Computed values

According to harmonic transition-state theory on RPBE//rev-vdW-DF2, the surface reaction SiH$_2$F_ads → SiHF_ads + H_ads on single-crystal Mo(111) has a log10 of the rate constant of the forward reaction in s⁻¹ at 200 °C of 10.3, a log10 of the rate constant of the forward reaction in s⁻¹ at 300 °C of 10.9, a log10 of the rate constant of the forward reaction in s⁻¹ at 400 °C of 11.2 and a log10 of the reverse reaction rate per site in s⁻¹ at unit coverages and 300 °C of 8.8. At the harmonic transition-state theory on rev-vdW-DF2 level, cyclo[C(C(C)(CH$_3$))CCC(CH$_2$)CHCH](ads) → cyclo[C(C(C)(CH$_3$))CCC(CH)CHCH](ads) + H(ads) on Ru(0001) (remark: this method missed its lab check on barriers) shows a log10 of the rate constant of the forward reaction in s⁻¹ at 200 °C of 5.6, a log10 of the rate constant of the forward reaction in s⁻¹ at 300 °C of 6.9, a log10 of the rate constant of the forward reaction in s⁻¹ at 400 °C of 7.9 and a log10 of the reverse reaction rate per site in s⁻¹ at unit coverages and 300 °C of 9.0. According to harmonic transition-state theory on rev-vdW-DF2, CH$_3$N(C)CH$_2$CH$_2$N(C)CH$_2$(a) → CH$_3$N(C)CH$_2$CH$_2$NC(a) + CH$_2$(a), CoAl(110), Al/Co termination (remark: this method missed its lab check on barriers) has a log10 of the rate constant of the forward reaction in s⁻¹ at 200 °C of 4.9, a log10 of the rate constant of the forward reaction in s⁻¹ at 300 °C of 6.3, a log10 of the rate constant of the forward reaction in s⁻¹ at 400 °C of 7.4 and a log10 of the reverse reaction rate per site in s⁻¹ at unit coverages and 300 °C of -0.2. At the harmonic transition-state theory on RPBE//rev-vdW-DF2 level, detachment of the CCHCHCHCH ring from Ir(cyclo[CCHCHCHCH])(CO)$_2$* on Ir(211), with the ring and Ir(CO)$_2$ both remaining adsorbed (remark: no saddle, and the path may rise further) shows a log10 of the rate constant of the forward reaction in s⁻¹ at 200 °C of 8.4, a log10 of the rate constant of the forward reaction in s⁻¹ at 300 °C of 9.1, a log10 of the rate constant of the forward reaction in s⁻¹ at 400 °C of 9.6 and a log10 of the reverse reaction rate per site in s⁻¹ at unit coverages and 300 °C of 11.1.